Within HISS, an O atom occupying a F lattice site in alpha-CaF₂ (net spin 1 μB at charge +2 and 0 μB at charge +1) is found to have a configuration coordinate displacement ΔQ for the +2/+1 transition of 4.01 amu^½ Å and a largest atomic displacement between the +2 and +1 charge states of 0.33 Å.